DFT results

When AlHfNi (P-62m, No. 189) is calculated with DFT (r2SCAN), the formation enthalpy is -0.68 eV per atom.
We ran DFT (r2SCAN) on γ-dicalcium silicate and found that its formation enthalpy is -3.33 eV per atom. Measurements on it find a formation enthalpy of -554 kcal/mol (γ, 298 K).
We ran DFT (r2SCAN) on B4Os3Sc (Cmcm, No. 63) and found that its formation enthalpy is -0.50 eV per atom.
When CaN4Ta2 (Cmcm, No. 63) is calculated with DFT (r2SCAN), the formation enthalpy is -1.39 eV per atom.
When Br4KOTa (C2, No. 5) is calculated with DFT (r2SCAN), the formation enthalpy is -1.77 eV per atom.
We ran DFT (r2SCAN) on Al2La3Pd6 (Im-3m, No. 229) and found that its formation enthalpy is -0.86 eV per atom.
When SeTi3 (Cmcm, No. 63) is calculated with DFT (r2SCAN), the formation enthalpy is -0.70 eV per atom.
We ran r²SCAN+U on F6NaNiTl (P-31c, No. 163) and found that its formation enthalpy is -2.33 eV per atom.
When Pd2Sc5 (Cccm, No. 66) is calculated with DFT (r2SCAN), the formation enthalpy is -0.53 eV per atom.
When Ag2HfF7 (C2/c) is calculated with DFT (r2SCAN), the formation enthalpy is -2.67 eV per atom.
We ran DFT (r2SCAN) on C3STi4 (P63/mmc, No. 194) and found that its formation enthalpy is -1.19 eV per atom.
We ran DFT (r2SCAN) on MgNi2Pr2 (P4/mbm, No. 127) and found that its formation enthalpy is -0.23 eV per atom.
When GeO5PV (P21/c, No. 14) is calculated with r²SCAN+U, the formation enthalpy is -2.20 eV per atom.
We ran DFT (r2SCAN) on Ca2UO5 (dicalcium uranate) (C2/c, No. 15) and found that its formation enthalpy is -3.41 eV per atom.
When CaYZn10 (Pmmm, No. 47) is calculated with DFT (r2SCAN), the formation enthalpy is -0.31 eV per atom.
We ran DFT (r2SCAN) on RhZr (Cmcm, No. 63) and found that its formation enthalpy is -0.85 eV per atom.